Computed values

r2SCAN predicts that the (001) facet of LaVO4 (I4_1/a) (5.9 Å thick film) has a surface energy of 0.7 J/m².
MACE-MPA-0 (machine-learned potential) predicts that the (11-20) surface of Y4SnC2Bi (P-6m2) (5.4 Å film) has a surface energy of 1.0 J/m².
LDA gives the (100) facet of K2CdSnS4 (C2) (7.1 Å thick film) (remark: doubtful: it includes the strain energy of another functional's geometry) a surface energy of 0.3 J/m².
LDA predicts that the (010) surface of VMo3 (Immm) (4.4 Å film) (remark: doubtful: it includes the strain energy of another functional's geometry) has a surface energy of 3.3 J/m².